{"formula": "fcc La", "sg": "Fm-3m", "case": "r2SCAN structure", "xc": "DFT-HSE06", "remark": "the structure isn't fully relaxed; the lattice has imaginary phonons at 295 K in one or more functionals", "areal ballistic conductance for transport normal to the (001) plane [×10¹⁵ S/m²]": 0.867, "areal ballistic conductance for transport normal to the (110) plane [×10¹⁵ S/m²]": 0.856, "areal ballistic conductance for transport normal to the (111) plane [×10¹⁵ S/m²]": 0.876}
{"formula": "amorphous SiO2 surface bearing 4.1 OH groups per nm²", "case": "reaction [CH3O3S]* + Mo(CO)6 → [CH3O3S]Mo(CO)5* + CO at a full inhibitor layer of methanesulfonic acid (bound by MeSO3H + OH* → CH3SO3* + H2O; 3.4 per nm²), less one molecule per cell,, 1.45 nm² of surface per supercell", "xc": "rev-vdW-DF2//r²SCAN+rVV10", "remark": "not checked against measurements; one patch of a glass that a learned potential made; the slab has a lower form", "apparent activation energy relative to the separated reactants [eV]": 0.87, "activation barrier relative to the adsorbed state [eV]": 1.66, "ΔE_rxn (separated reactants → adsorbed products) [eV]": 0.51, "overall reaction energy, separated reactants to separated products [eV]": 0.66}
{"formula": "clean monoclinic HfO2(-111) surface", "case": "reaction Hf* + MoF6(g) → [1 Mo in Hf's place, with 2 F adsorbed]* + HfF4(g) at a top Hf atom (originally bonded to 6 O), periodic surface cell, 1.31 nm² in area", "xc": "ωB97M-V//r²SCAN+rVV10", "remark": "not checked against measurements", "conversion reaction energy [eV]": -2.41}
{"formula": "the reaction Co(Me-amd)2* → Co(Me-amd)* + Me-amd* on Al/Co-terminated CoAl(110)", "case": "Me-amd: N,N'-dimethylacetamidinate", "xc": "rev-vdW-DF2", "remark": "DFT didn't follow the whole path", "d(Co–N) at the transition state for the bond being cleaved [Å]": 2.01, "magnitude of the imaginary frequency at the transition state in the rigid-slab approximation [cm^-1]": 153, "Q_ads^TS (Bader, net) [e]": -1.16, "ΔZPE‡ (forward) [eV]": -0.04}
{"formula": "1st intermediate of aq. Ga-Sb cleavage by HF (GaCl2(H2O)-SbH2, cluster model for GaSb)", "case": "3 further explicit waters, etchant at 1 mol/L, a path on which the metal first binds the new group; at this point: with the bond whole and a new group other than water on the metal", "xc": "ωB97M-V/SMD//B3LYP-D4", "Wiberg bond index (WBI) for the Ga-Sb bond to the departing group": 0.98, "charge of the central Ga in Knizia's intrinsic atomic orbital scheme [e]": 0.68, "partial charge on the leaving antimony from intrinsic atomic orbital analysis [e]": 0.16, "WBI of the newly formed Ga–F bond": 0.45}
{"formula": "MoOBr2 adsorbed on Si-terminated hexagonal MoSi2(10-11)", "xc": "optB88-vdW//rev-vdW-DF2", "remark": "the same calculation in rev-vdW-DF2 missed its lab check", "ΔE_ads (negative for stable adsorption) [eV]": -4.45, "formation energy referenced to solid Mo and gas-phase HBr, H2O and H2 [eV]": -3.83}
{"formula": "reaction Ta((CH3)3CN)(N(CH3)2)(NH)* → Ta((CH3)3CN)(N(CH3)2)N* + H* on N-terminated ε-TaN(10-11)", "xc": "optB88-vdW//rev-vdW-DF2", "remark": "the same calculation in rev-vdW-DF2 missed its lab check", "activation energy from the adsorbed reactant [eV]": 1.14}
{"formula": "S substituting for Sc at the Σ3 (112)[1-10] symmetric tilt grain boundary in L12 Al3Sc", "case": "with 1.22 solute atoms per square nanometre", "xc": "DFT-r2SCAN", "shortest S–Al interatomic distance [Å]": 2.40, "shortest S–Sc interatomic distance [Å]": 2.56, "Bader-analysis charge state of the sulfur solute (negative = electrons gained) [e]": -1.65, "solute-induced expansion normal to the boundary (relative to the clean boundary) [Å]": 0.11}